Computed values

DFT-r2SCAN gives a Zn dopant on a B site in BSi$_{2}$P (No. 122) (on 1 of 10 sublattice sites) a lattice constant a of 5.000 Å, a lattice constant c of 9.974 Å, a mean distance from the doped site to its 4 nearest neighbours of 2.274 Å and a change in volume per atom of 2.522 %. DFT-r2SCAN predicts that Hf substituting for W in WO3 (P4/nmm) (25% Hf) has a lattice constant a of 5.420 Å, a lattice constant c of 3.988 Å and a mean distance from the doped site to its 5 nearest neighbours of 2.038 Å. DFT-HSE06 gives a Pd substitutional on Si (PdSi) (6-fold site) in γ-Si3N4 (x_Pd = 16.7%) a lattice constant a of 7.844 Å, a mean distance from the doped site to its 6 nearest neighbours of 1.991 Å and a change in volume per atom of 5.238 %. DFT-r2SCAN predicts that a Ti substitutional on Sc (TiSc) in ScZr3O (No. 221) (substitution level 1/8) has a lattice constant a of 4.541 Å, a mean distance from the doped site to its 12 nearest neighbours of 3.158 Å and a change in volume per atom of -0.611 %. DFT-r2SCAN gives Nb3S4 (No. 176) a lattice constant a of 9.629 Å and a lattice constant c of 3.396 Å. In experiments on it, a = 9.581, c = 3.375 Å (hexagonal). DFT-r2SCAN predicts that S substituting for Se in Ag3AsSe4 (P-43m) (1 in 16) has a lattice constant a of 5.921 Å, a mean distance from the doped site to its 4 nearest neighbours of 2.459 Å and a change in volume per atom of -0.832 %. DFT-r2SCAN predicts that a Hf substitutional on Y (HfY) in Y2Ru3Co (No. 166) (x_Hf = 25%) has a lattice constant a of 5.252 Å, a lattice constant c of 12.60 Å, a mean distance from the doped site to its 16 nearest neighbours of 3.071 Å and a change in volume per atom of -2.553 %. HSE06+D3 gives CaCdI4 (C2/m) a lattice constant a of 16.17 Å, a lattice constant b of 4.384 Å, a lattice constant c of 7.618 Å, a density of 4.601 g/cm³, a mean distance to the nearest neighbour of 3.039 Å and a β of the conventional cell of 118.1 °.